At the DFT-r2SCAN level, a Ni atom occupying a Ru lattice site in tetragonal Sc3Ru2Cu (P4/mmm) (25% Ni) shows a lattice constant a of 3.195 Å, a lattice constant c of 9.672 Å, a mean distance from the doped site to its 14 nearest neighbours of 2.952 Å and a change in volume per atom of -0.553 %.
At the DFT-r2SCAN level, Cs2GeSe4 (C2/m) shows a lattice constant a of 15.49 Å, a lattice constant b of 7.744 Å and a lattice constant c of 10.26 Å.
According to DFT-r2SCAN, Hf substituting for Ga in V2GaC (P63/mmc) (1 in 8) has a lattice constant a of 2.909 Å, a lattice constant c of 13.05 Å, a mean distance from the doped site to its 12 nearest neighbours of 2.859 Å and a change in volume per atom of 1.595 %.
According to DFT-r2SCAN, cubic CaAu2In (Fm-3m) has a lattice constant a of 6.981 Å.